Calculated properties

trigonal Ga2AlP3 (P3m1, no. 156), on the lattice of Ga2AlAs3 by HSEsol => calculated minimum direct band gap 1.654 eV
PtAgCuAl (Pmmm), +1.6% uniaxial strain along [010] by optB88-vdW => atomic volume 15 Å³/atom
Sn2GeSi3N8 (Pm), -1.2% uniaxial strain along [001] by SevenNet-0 (machine-learned potential) => atomic volume 13 Å³/atom
cubic Pb3SnO (Pm-3m, no. 221) by MACE-MPA-0 (machine-learned potential) => atomic volume 26 Å³/atom
tetragonal CoPtAgAl (P4mm, no. 99) by SevenNet-l3i5 (machine-learned potential) => lowest optical phonon frequency at Γ (imaginary shown as negative) 75.27 cm-1
monoclinic YGa3N4 (Pc, no. 7) by vdW-DF-cx => average electron effective mass 0.21 m_e
tetragonal ScInN2 (P-4m2, no. 115) by PBE => atomic volume 15 Å³/atom
rhombohedral SrSc2TiO6 (R32, no. 155) by AM05 (remark: doubtful: it includes the strain energy of another functional's geometry) => formation enthalpy -3.2 eV atom⁻¹